With RPBE//rev-vdW-DF2, we obtain for the reaction N2H4* + F* → NH2NH* + HF* on Mo(321) an E_a relative to separately adsorbed reactants of 1.27 eV.

With RPBE//rev-vdW-DF2, we obtain for the reaction Al(CH3CH(CH2)CH3)2* + ScCp2Cl* → Al(CH3CH(CH2)CH3)2Cl* + ScCp2* on Al/Sc-terminated Al3Sc(111) an E_a relative to separately adsorbed reactants of 1.01 eV.

With RPBE//rev-vdW-DF2, we obtain for the reaction SiH4* + Cl* → SiH3* + HCl* on Rh(111) precovered with 4.0 Cl per nm² (1.01 nm² cell) (remark: an adsorbed state may be short-lived; it may split as it lands; the saddle has no imaginary mode on a rigid slab; a lower path, on which other bonds change too, may exist; DFT didn't follow the whole path) an E_a relative to separately adsorbed reactants of 0.17 eV.

With optB88-vdW//rev-vdW-DF2, we obtain for the elementary step CH3NC(CH2)O* + O* → CH3NC(CH)O* + OH* on Ru(10-11) (remark: the same calculation in rev-vdW-DF2 missed its lab check) an E_a relative to separately adsorbed reactants of 1.43 eV.

Calculations on the reaction Cu(hfac)(cod)* + H* → Cu(cod)* + Hhfac* on Al-terminated θ-CuAl2(001) (Hhfac: hexafluoroacetylacetone (enol), cod: 1,5-cyclooctadiene, hfac: hexafluoroacetylacetonate) with optB88-vdW//rev-vdW-DF2 (remark: the same calculation in rev-vdW-DF2 missed its lab check; a bond is so stretched that an adsorbate may be little more than its pieces; the barrier may be far too high, as the path may not begin at the reactant's lowest pose; only an estimate, as no saddle converged) yield an E_a relative to separately adsorbed reactants of 0.95 eV.

With r2SCAN+rVV10//rev-vdW-DF2, we obtain for the elementary step WCl5* + H* → WCl4* + HCl* on W(110) (remark: the same calculation in rev-vdW-DF2 missed its lab check; the barrier may be far too high, as the path may not begin at the reactant's lowest pose; only an estimate, as no saddle converged) an E_a relative to separately adsorbed reactants of 2.44 eV.

With optB88-vdW//rev-vdW-DF2, we obtain for the surface reaction NH3(ads) + Cl(ads) → NH2(ads) + HCl(ads) on Co/Si-terminated CoSi2(110) (remark: the same calculation in rev-vdW-DF2 missed its lab check) an E_a relative to separately adsorbed reactants of 1.22 eV.

With rev-vdW-DF2, we obtain for the reaction C2H2* + O* → CHC* + OH* on Ir(111) (remark: this method missed its lab check) an E_a relative to separately adsorbed reactants of 1.72 eV.

Calculations on the reaction Ti(N(CH3)2)2* + H* → Ti(N(CH3)2)* + HN(CH3)2* on Si/Ti-terminated C54-TiSi2(131) (axes a < b < c) with RPBE//rev-vdW-DF2 (remark: the saddle has no imaginary mode on a rigid slab; the surface itself rearranges; the saddle is only one stage's, and another may be higher; DFT didn't follow the whole path) yield an E_a relative to separately adsorbed reactants of 1.36 eV.

Calculations on the reaction IrF2* + H* → IrF* + HF* on Si-terminated IrSi(011) (axes b < a < c) with optB88-vdW//rev-vdW-DF2 (remark: the same calculation in rev-vdW-DF2 missed its lab check; an earlier saddle may be higher) yield an E_a relative to separately adsorbed reactants of 0.07 eV.

With RPBE//rev-vdW-DF2, we obtain for the surface step Al(CH3)3F* + TaF4* → Al(CH3)2F* + Ta(CH3)F4* on the aluminum-terminated (110) face of Al3Ta (remark: the saddle is only one stage's, and another may be higher; DFT didn't follow the whole path) an E_a relative to separately adsorbed reactants of 0.66 eV.

Calculations on the reaction MoO2Cl2* + SiH3* → MoO2Cl* + SiH3Cl* on Si-terminated hexagonal MoSi2(10-11) with rev-vdW-DF2 (remark: this method missed its lab check; further bonds break past the saddle) yield an E_a relative to separately adsorbed reactants of 0.98 eV.

With RPBE//rev-vdW-DF2, we obtain for the reaction TiCpCl3* + AlCl2* → TiCpCl2* + AlCl3* on Al-terminated Al3Ti(110) (remark: the path may rise further; only an estimate, as no saddle converged) an E_a relative to separately adsorbed reactants of 0.35 eV.

Calculations on the step in which adsorbed Al(CH3)2Cl and adsorbed RhCl(CO)2 react to give adsorbed Al(CH3)2Cl2 and adsorbed Rh(CO)2 on Al/Rh-terminated RhAl(110) with optB88-vdW//rev-vdW-DF2 (remark: the same calculation in rev-vdW-DF2 missed its lab check; close to its periodic image, so may depend on the cell's size; only an estimate, as no saddle converged; further bonds break past the saddle) yield an E_a relative to separately adsorbed reactants of 0.60 eV.

With r2SCAN+rVV10//rev-vdW-DF2, we obtain for the reaction Ni(CH2CHCH2)(Cp)* + H* → Ni(CH2CHCH2)* + CpH* on Ni/Si-terminated NiSi(010) (axes b < a < c) (remark: the same calculation in rev-vdW-DF2 missed its lab check; the path may rise further; only an estimate, as no saddle converged) an E_a relative to separately adsorbed reactants of 0.90 eV.

With r2SCAN+rVV10//rev-vdW-DF2, we obtain for the reaction CH2CHCHO* + O* → CHCHCHO* + OH* on Cu(111) (remark: the same calculation in rev-vdW-DF2 missed its lab check) an E_a relative to separately adsorbed reactants of 1.11 eV.